| compound | space group | case | theory | electron band mass [m_0] |
|---|---|---|---|---|
| Sr$_{3}$Hf$_{2}$ZrO$_{9}$ | P4/mmm | +1.5% biaxial strain in the (001) plane | PBEsol | 0.51 |